We ran PBEsol on tetragonal Be2SSe (space group I-42d) (remark: doubtful) and found that its electron band mass is 0.35 m0.